Simulation summary

BEEF-vdW gives monoclinic VSeTe [#12] a density of electronic states g(E) within roughly 0.2 eV on either side of the Fermi level of 0.523 states/eV per atom, a spin polarization around the Fermi energy of 9.95 % and a maximum local spin moment of 1.268 μ_B.

DFT-PBEsol gives trigonal NaCaLaF6 [#143] (under biaxial strain of -3% in the (0001) plane, other dimensions fixed) a wavenumber of the lowest-lying optical phonon at the Brillouin zone centre (negative if imaginary) of 94.24 1/cm, a mean electronic dielectric constant ε_∞ of 2.555, an orientationally averaged refractive index in the long-wavelength limit of 1.599 and a n_e − n_o of 0.030.

SevenNet-l3i5 (machine-learned potential) gives tetragonal Ba2MoZnN [#123] a c44 of 15.44 GPa, a Poisson's ratio from the Hill-averaged bulk and shear moduli of 0.318, a polycrystalline longitudinal elastic wave velocity v_l of 3.816 km/s, an isotropic aggregate V_S of 1.969 km/s and a Debye temperature Θ_D from the average sound velocity of 223.9 K.

r²SCAN+SOC gives rhombohedral Hf2GaC [#166] (+1.5% uniaxial strain parallel to [11-20]) a density of electronic states g(E) within roughly 0.2 eV on either side of the Fermi level of 0.267 states/eV per atom and an average band velocity magnitude at E_F of 6.610 10⁵ m/s.

DFT-r2SCAN predicts that monoclinic YAgSn2S4 [#10] (-1% uniaxial strain parallel to [001]) has a cell volume per atom of 23.1 Å^3/atom.

DFT-PBEsol gives rhombohedral GaGeSb2 [#166] a Debye temperature Θ_D from the average sound velocity of 226.5 K.

vdW-DF3-opt1 gives tetragonal TaPt2Al [#123] a cell volume per atom of 15.2 Å^3/atom.

DFT-HSE06 predicts that trigonal Y2ZrN3 [#164] (at 4 GPa) has a wavenumber of the lowest-lying optical phonon at the Brillouin zone centre (negative if imaginary) of 140.2 1/cm.

DFT-PBEsol gives tetragonal BaMoRuAs2 [#119] a compression modulus of 84 GPa.

DFT-PBEsol gives trigonal Sn3As2Se6 [#147] (remark: doubtful) a density of electronic states g(E) within roughly 0.4 eV on either side of the Fermi level of 0.178 states/eV per atom.

rev-vdW-DF2 gives orthorhombic Hf2ZrN [#65] a calculated band gap E_g of 0.00 eV.

r²SCAN+D3(BJ) gives orthorhombic Bi2S3 (uniaxial ε_[001] = -2.4%, ε_⊥ = 0) an energy relative to the unstrained structure of 3.241 meV atom⁻¹ and a σ (uniaxial, tension positive) of -1.787 GPa.

PET-MAD-S 1.6 (machine-learned potential) gives orthorhombic Zr3MoIr2 [#65] a wavenumber of the lowest-lying optical phonon at the Brillouin zone centre (negative if imaginary) of 84.11 1/cm.

SOGGA gives orthorhombic Al5As3O3 [#25] (remark: without LO-TO splitting) a highest phonon wavenumber at q = 0 (without LO–TO splitting) of 1061 1/cm.

DFT-PBEsol gives Sc2S2O6ClF [Pm] (on the lattice of Sc2Se2O6ClF) a wavenumber of the lowest-lying optical phonon at the Brillouin zone centre (negative if imaginary) of 75.85 1/cm, a mean electronic dielectric constant ε_∞ of 3.232 and an orientationally averaged refractive index in the long-wavelength limit of 1.798.

DFT-r2SCAN gives monoclinic Sr4GeSeI2 [#10] a cell volume per atom of 36.7 Å^3/atom.

DFT-r2SCAN predicts that trigonal Mg2Zn4S3Te3 [#156] has a wavenumber of the lowest-lying optical phonon at the Brillouin zone centre (negative if imaginary) of 27.60 1/cm, a lattice thermal conductivity (κ_xx + κ_yy + κ_zz)/3 at room temperature of 5.378 W m⁻¹ K⁻¹, a phonon thermal conductivity perpendicular to the c-axis at room temperature of 6.418 W m⁻¹ K⁻¹ and an orientation-averaged phonon thermal conductivity at room temperature for isotopically pure material of 5.536 W m⁻¹ K⁻¹.

BEEF-vdW predicts that YMn2Ga2 [I4/mmm] (remark: not the ground state) has a formation enthalpy of -0.28 eV per atom.

mBEEF gives trigonal Ba2SrO3 [#164] a cell volume per atom of 20.1 Å^3/atom.

DFT-HSE06 predicts that chalcopyrite ZnSiN2 (biaxial ε_∥ = +0.5%, (001) plane) has a calculated E_g^dir of 4.747 eV.

MACE-MPA-0 (machine-learned potential) predicts that Nb2W [I4/mmm] has a wavenumber of the lowest-lying optical phonon at the Brillouin zone centre (negative if imaginary) of 153.0 1/cm.

evGW0@r²SCAN predicts that KNbO3 [Amm2] (+1.12% shear strain between [001] and [100]) has a calculated band gap E_g of 3.78 eV.

DFT-HSE06 gives hexagonal HfZrGa [#194] (remark: without LO-TO splitting) a highest phonon wavenumber at q = 0 (without LO–TO splitting) of 196 1/cm.

DFT-r2SCAN gives tetragonal Au5Ni [#123] a density of electronic states g(E) within roughly 0.2 eV on either side of the Fermi level of 0.431 states/eV per atom.

r²SCAN-L gives BaGd2O3 [P-3m1] (remark: not the ground state) a density of electronic states g(E) within roughly 0.2 eV on either side of the Fermi level of 0.613 states/eV per atom, a spin polarization around the Fermi energy of -47.21 % and a maximum local spin moment of 6.633 μ_B.

DFT-PBEsol predicts that trigonal Sn7Ge4Si [#156] (biaxial ε_∥ = +1.6%, (0001) plane) has a cell volume per atom of 30.1 Å^3/atom.

SCAN predicts that rhombohedral ordered Ca2NBr0.5I0.5 [#166] has a cell volume per atom of 21.5 Å^3/atom.

DFT-HSE06 gives CdSnSiO5 [C2/c] a formation enthalpy of -2.02 eV per atom.

optB88-vdW gives tetragonal KAgC2 [#123] a cell volume per atom of 23.8 Å^3/atom.

MS2 predicts that tetragonal VCr2 [#139] (remark: doubtful: it includes the strain energy of another functional's geometry) has a formation enthalpy of 0.00 eV per atom.

PET-OMat-S (machine-learned potential) predicts that hexagonal NbW4RuC6 [#187] has a compression modulus of 342 GPa.

PET-OMat-S+D3(BJ) (machine-learned potential) gives triclinic ordered InI0.5Br0.5 [#2] a wavenumber of the lowest-lying optical phonon at the Brillouin zone centre (negative if imaginary) of 15.77 1/cm.